1. Cd2MgS2Te (space group Imm2): PET-OMat-S+D3(BJ) (machine-learned potential) Hill shear modulus 13.91 GPa, aggregate Young's modulus Y (VRH) 38.24 GPa, Hill-averaged Poisson ratio 0.374, longitudinal sound speed in the polycrystalline material 3.932 km s⁻¹, polycrystalline shear wave velocity 1.761 km s⁻¹, θD from the mean sound velocity 196.7 K
2. Nb5Al (space group Cmmm): PET-OMat-S (machine-learned potential) Hill shear modulus 46.55 GPa, aggregate Young's modulus Y (VRH) 127.1 GPa, Hill-averaged Poisson ratio 0.366, longitudinal sound speed in the polycrystalline material 5.380 km s⁻¹, polycrystalline shear wave velocity 2.476 km s⁻¹, θD from the mean sound velocity 317.4 K
3. BaSrTa2O6 (space group P4/mmm): MACE-MPA-0 (machine-learned potential) Hill shear modulus 71.32 GPa, aggregate Young's modulus Y (VRH) 187.9 GPa, C11 321.2 GPa, C12 97.06 GPa, C13 95.61 GPa, C33 320.3 GPa
4. orthorhombic MnPt2 (space group Immm, orthorhombic): MACE-MPA-0 (machine-learned potential) (remark: not the ground state) Hill shear modulus 67.52 GPa, aggregate Young's modulus Y (VRH) 181.0 GPa, Hill-averaged Poisson ratio 0.340, longitudinal sound speed in the polycrystalline material 4.134 km s⁻¹, polycrystalline shear wave velocity 2.035 km s⁻¹, θD from the mean sound velocity 275.2 K
5. tetragonal Ti2TaRh (space group P4/mmm, tetragonal): PET-OMat-S (machine-learned potential) Hill shear modulus 38.71 GPa, aggregate Young's modulus Y (VRH) 107.6 GPa, C11 194.3 GPa, C12 183.0 GPa, C13 126.2 GPa, C33 209.2 GPa
6. orthorhombic TiNb2Co6Ga3 (space group Immm, orthorhombic): MACE-MPA-0 (machine-learned potential) Hill shear modulus 64.00 GPa, aggregate Young's modulus Y (VRH) 173.6 GPa, Γ-point frequency of the computational cell's topmost phonon branch 248.2 1/cm, E_mix (ref. TiCo2Ga and NbCo2Ga, both Fm-3m) 1.501 meV per atom, Hill-averaged Poisson ratio 0.356, longitudinal sound speed in the polycrystalline material 5.783 km s⁻¹
7. orthorhombic Mg3BeSeTe3 (space group Pmm2, orthorhombic): PET-OMAD-S (machine-learned potential) Hill shear modulus 15.53 GPa, aggregate Young's modulus Y (VRH) 41.45 GPa, Hill-averaged Poisson ratio 0.335, longitudinal sound speed in the polycrystalline material 3.971 km s⁻¹, polycrystalline shear wave velocity 1.979 km s⁻¹, θD from the mean sound velocity 216.5 K
8. Sr4Cl3FAt4 (space group I-42m): PET-MAD-S 1.6+D3(BJ) (machine-learned potential) Hill shear modulus 10.97 GPa, aggregate Young's modulus Y (VRH) 29.02 GPa, C11 48.31 GPa, C12 13.13 GPa, C13 22.83 GPa, C33 32.29 GPa